Simulation summary

formula & symmetry & system & functional & remark & result \\
\hline
HfZr5FeAs2 & Amm2 & - & PET-OMat-S (machine-learned potential) & - & Hill-averaged shear modulus G$_{H}$ 59.67 GPa; Hill-averaged Young's modulus 153.4 GPa; highest Γ-point phonon frequency of the simulation cell 230.0 cm⁻¹; alloy formation enthalpy from the P$\bar{6}$2m parent compounds Zr$_{6}$FeAs$_{2}$ and Hf$_{6}$FeAs$_{2}$ 13.81 meV per atom; ν$_{H}$ 0.285; v$_{L}$ (polycrystal) 4.977 km/s \\
CsYSnCl$_{6}$ & P312, No. 149 & - & SevenNet-0 (machine-learned potential) & without LO-TO splitting & highest optical phonon frequency at Γ 239 cm⁻¹ \\
Zr$_{2}$Si & I4/mcm, No. 140 & Sb incorporated on the Zr sublattice, 1 in every 16 substituted & DFT-PBEsol & - & ΔE$_{sub}$ 1.19 eV \\
CsNiC2N2Cl & I4/mmm & neutral Cs vacancy, 28-atom cell, from the pure elements & DFT-PBEsol & - & formation energy 3.88 eV \\
Zr$_{2}$TiSnS$_{8}$ & P2/m, No. 10 & Te incorporated on the S sublattice (site 2 of 4), 1 in every 16 substituted & DFT (LDA) & - & ΔE$_{sub}$ 1.32 eV \\
Pu$_{2}$O$_{2}$ICl & P4mm, No. 99 & - & hybrid DFT (HSE06) & doubtful & theoretical E$_{gap}$ 1.59 eV \\
Co6Ni3Cu & Amm2 & (010) surface, 12.3 Å film & hybrid DFT (HSE06) & - & work function φ 4.25 eV \\
Ba3In5 & P63/mmc & Pb substituting for In (3-fold site), 1 in 20 & hybrid DFT (HSE06) & - & ΔE$_{sub}$ -0.26 eV \\
In$_{2}$PbF$_{4}$ & I4/mmm, No. 139 & 2D sheet, 3-layer stack & HISS+SOC & - & electron affinity 3.49 eV \\
Ni2PtF8 & C2/m & (001) surface, 12.5 Å film & hybrid DFT (HSE06) & not the ground state & theoretical E$_{gap}$ 4.24 eV \\
Hf$_{2}$GaN & R$\bar{3}$m, No. 166 & (11$\bar{2}$0) slab, 9.5 Å thick film & BLYP & - & work function φ 2.68 eV \\
BaPdN & P4$_{2}$/mmc, No. 131 & C incorporated on the N sublattice, 1 in every 8 substituted & DFT-PBEsol & - & ΔE$_{sub}$ 1.63 eV \\